{"formula": "HfIr", "sg": "P4/mmm", "xc": "DFT (r2SCAN)", "density of states within about 0.2 eV of the Fermi level [states/eV per atom]": 0.688, "mean Fermi velocity [10⁵ m/s]": 5.265}